Density, by material and method

K2ZrSi3O9·H2O (P212121). In the lab it is 2.79 g/cm³ (umbite, single crystal). Calculations give 2.8 g/cm³ with r2SCAN.

tetragonal InTe (I4/mcm). In the lab it is 6.29 g/cm³ (298 K). Calculations give 6.04 g/cm³ with r2SCAN, 6.08 g/cm³ with HSE06 and 5.981 g/cm³ with PBE.

fcc Fe. Experiment gives 7.65 g/cm³ (γ, fcc, high-temperature phase). Calculations give 7.64 g/cm³ with r2SCAN and 8.704 g/cm³ with PBE.

Cu2ZnSiS4 (Pmn21). In the lab it is 3.94 g/cm³ (orthorhombic). Calculations give 3.94 g/cm³ with PBE, 4.09 g/cm³ with HSEsol and 3.95 g/cm³ with HSE06.

talc (Mg3Si4O10(OH)2) (P-1). Experiment gives 2.7 g/cm³ (talc, from specific gravity) and 2.8 g/cm³ (talc, specific gravity). Calculations give 2.76 g/cm³ with r2SCAN and 2.84 g/cm³ with r2SCAN+rVV10.

FeWO4 (P2/c). Measurements give 7.5 g/cm³ (ferberite, specific gravity), 7.45 g/cm³ (ferberite), 7.51 g/cm³ (ferberite, 298 K) and 7.52 g/cm³ (ferberite, monoclinic, X-ray). Calculations give 6.71 g/cm³ with PBE and 6.84 g/cm³ with r2SCAN.

cubic CdIn2S4. Experiment gives 4.93 g/cm³ (spinel) and 4.85 g/cm³ (cadmoindite, given as specific gravity). Calculations give 5.01 g/cm³ with LDA, 4.8 g/cm³ with r2SCAN and 4.81 g/cm³ with HSE06.

alpha-Ca2SiO4 (P-3m1). In the lab it is 2.96 g/cm³ (α, 1773 K, X-ray powder diffraction) and 2.957 g/cm³ (α, 1773 K, X-ray powder diffraction). Calculations give 2.93 g/cm³ with r2SCAN and 3.169 g/cm³ with PBEsol.

UO2(O2)·2H2O (Pnma). Measurements give 4.66 g/cm³ (orthorhombic) and 4.67 g/cm³ (metastudtite). Calculations give 4.72 g/cm³ with r2SCAN+rVV10.

antifluorite Na2Po. Measurements give 4.08 g/cm³ (fluorite type, calculated from lattice parameter). Calculations give 4.15 g/cm³ with r2SCAN+rVV10.

TbBe13 (Fm-3c). Measurements give 3.404 g/cm³ (X-ray density). Calculations give 3.46 g/cm³ with r2SCAN.

CsDyCdSe3 (Cmcm). Experiment gives 5.755 g/cm³ (orthorhombic, 153 K, X-ray density). Calculations give 5.52 g/cm³ with HSE06, 5.58 g/cm³ with r2SCAN and 5.77 g/cm³ with r2SCAN+rVV10.